{"compound": "hexagonal zirconia", "space_group": "P63/mmc, hexagonal", "method": "r2SCAN", "crystallographic density Dx [g/cm³]": 6.50, "ΔE vs. competing phases [meV atom⁻¹]": 577, "cohesive energy (E_coh) [eV/atom]": 6.96, "observed": "ZrO2 (monoclinic, P21/c): cohesive energy = 7.562 eV per atom (0 K); ZrO2 (α, monoclinic, P21/c): density = 5.68 g/cm³ (293 K)"}
{"compound": "YCu4In", "space_group": "Cmmm", "method": "r2SCAN", "crystallographic density Dx [g/cm³]": 7.79, "ΔE vs. competing phases [meV atom⁻¹]": 68, "cohesive energy (E_coh) [eV/atom]": 3.92, "D(EF) [per eV per atom]": 0.46}